Simulation summary

Si32C16O48H32 supercell representing OSG (SiCOH) with one CH2 bridge per three oxygen bridges, one CH4 molecule, bottleneck of one supercell, Si10C3O7 ring, centered 1.65 Å from the nearest atom of the pristine host, shortest guest–host distance 1.86 Å for H···H
functional: rev-vdW-DF2 on r²SCAN+rVV10 geometries
remark: not checked against measurements; the glass is a bond-switching model
bottleneck energy of the easiest permeation path through the glass, relative to the permeant in vacuum: 1.46 eV
overall diffusion barrier along the optimal minimum-energy path (MEP) through the glass, referenced to the lowest-energy site: 1.79 eV

bixbyite indium sesquioxide (Ia-3, cubic), Sn replacing In, In position of site symmetry S6, defect charge +1, defect density 1E20/cm³, electron-phonon scattering not included
functional: PBEsol (partly with r²SCAN force constants) + T-matrix and Boltzmann transport
remark: the same calculation in r2SCAN missed its lab check on dopants that give free carriers; the defect's scattering is probably a little low
lattice thermal conductivity at 300 K with defect scattering from force-constant changes only: 12.6 W/(m K)

oxygen interstitial (O_i) in a-In-Ga-Zn-O with In:Ga:Zn = 1:2:1, at a site where it rests at charge 0 as a peroxide ion, with O bonded to Ga at 1.91 Å, Zn at 1.94 Å, and O bonded to Ga at 1.87 Å
functional: r2SCAN
remark: a learned potential made the glass; not checked against measurements, and a related check on crystals missed; one site in one model
E(0/2−) - E_VBM: 0.66 eV

short-circuited Ru(0001)/Hf0.5Zr0.5O2(111)/Ru(0001) capacitor with a polar Pca2_1 film, 6 cation planes thick, ordered alloy, at +2% biaxial strain, hcp Ru strained to fit the film, abrupt single-domain model, polarization counted from cubic fluorite
functional: RPBE on r²SCAN+rVV10 geometries
remark: the same calculation in r2SCAN+rVV10 missed its lab check; includes any change in the interface's bonding
ΔφBn on switching P from pointing toward the electrode to pointing away from it: -0.17 eV